crystal, space group, case, observed, method, remark, result
Na₂BrCl, #123, -, -, r²SCAN, -, ΔH_mix relative to NaBr (Fm3̄m) and NaCl (Fm3̄m) 12.48 meV atom⁻¹
K₂Al₂Po₃Te, #42, -, -, HSE, -, theoretical band gap 2.05 eV
LiTaIrAl, #216, "+4.5% biaxial strain in the (001) plane, other dimensions held", -, HSE, -, theoretical band gap 0.97 eV
Pt₅Se₆Te₄, #156, +1.5% uniaxial strain along [11-20], -, HSEsol, -, density of states within about 0.4 eV of the Fermi energy 0.256 states/eV per atom
Na₂YBiTe₄, #10, -2% biaxial strain in the (100) plane, -, PET-OMAD-S+D3(BJ) (machine-learned potential), -, energy relative to the unstrained structure 3.873 meV atom⁻¹; mean in-plane stress σ_∥ (positive = tensile) -1.072 GPa
Sn₅S₂Se₂Te, #160, -, -, GGA-PBEsol, -, lowest zone-center optical phonon frequency (negative if imaginary) 13.58 cm-1
CoSi₂Al₆, #189, -, -, r²SCAN, -, density 3.378 g/cm³; nearest-neighbor distance averaged over all atoms 2.458 angstrom; lattice parameter a 6.536 angstrom; c 3.680 angstrom; mean Si-site bond distance (CN = 9) 2.681 angstrom
K₂AlTlTe₄, #121, -, -, DFT-LDA, without LO-TO splitting, highest optical phonon frequency at Γ 290 cm-1
LaSc3InN5, Imm2, -, -, PET-OMAD-S (machine-learned potential), -, formation energy per atom -1.35 eV atom⁻¹
Cd₂SrS₃, #71, -, -, HSE, -, density 5.000 g/cm³; nearest-neighbor distance averaged over all atoms 2.722 angstrom; lattice parameter a 3.975 angstrom; b 5.774 angstrom; c 11.83 angstrom; mean Cd-site bond distance (CN = 6) 2.786 angstrom
BaSrCaWO₆, #82, -, -, HSE06@PBE, -, theoretical band gap 4.86 eV
SbTaO₄, #88, -, -, GGA-PBEsol, -, directionally averaged hole effective mass (harmonic mean) 1.025 m₀
LaRh₂PtB, #123, -, -, HISS, -, density of states within about 0.4 eV of the Fermi energy 0.102 states/eV per atom
AgAu₂TeSe₃I, #8, +3% uniaxial strain along [001], -, r2SCAN+SOC, -, energy relative to the unstrained structure 0.547 meV atom⁻¹; stress along the uniaxial loading direction (positive for tension) 0.213 GPa
CdGaAsS, #160, -, -, PET-OMAD-S (machine-learned potential), -, Hill-averaged shear modulus G_H 26.08 GPa; VRH Young's modulus 68.44 GPa; C11 99.01 GPa; C12 41.22 GPa; C13 37.44 GPa; C33 117.5 GPa
SnO₂, #9, -, "SnO2 (tetragonal, P42/mnm): formation enthalpy = -580.7 kJ/mol (298 K)", r²SCAN, -, formation energy per atom -1.39 eV atom⁻¹
SrZnPdGe₂, #119, -, -, GGA-PBEsol, -, in-plane ρλ product 16.52 10⁻¹⁶ Ω m²; product of resistivity and electron mean free path along the c direction 11.89 10⁻¹⁶ Ω m²; Voigt-Reuss-Hill Poisson ratio ν_VRH 0.299; longitudinal sound speed in the polycrystalline material 4.301 km s⁻¹; polycrystalline shear wave velocity 2.303 km s⁻¹; Θ_D (elastic) 285.4 K
Mg₂GaSi, #38, -0.75% uniaxial strain along [100], -, r²SCAN, -, lowest zone-center optical phonon frequency (negative if imaginary) 132.9 cm-1
FeAuF6, R-3, +0.8% biaxial strain in the (10-10) plane, -, MACE-MPA-0 (machine-learned potential), -, cell volume per atom 14.8 Å³/atom
Cs₂Hg₃Hf₂S₈, #2, -, -, GGA-PBEsol, -, formation energy per atom -0.95 eV atom⁻¹
Mg3ScAg4, P4/mmm, -, -, HSE, -, lowest zone-center optical phonon frequency (negative if imaginary) 49.40 cm-1
Ca6SeTe3S2, C2, -, -, GGA-PBEsol, -, formation energy per atom -1.87 eV atom⁻¹
Li₄TiSnN₄, #12, -, -, RPA@r2SCAN, -, formation energy per atom -0.69 eV atom⁻¹
Al₂BP₂As, #119, -1.6% biaxial strain in the (001) plane, -, vdW-DF, -, theoretical band gap 0.96 eV